DFT results

ωB97X-D3(BJ) run on gaseous NbCl5(OMe2), name: pentachloro(dimethyl ether)niobium finished: largest Cl-Nb-O angle = 179 degrees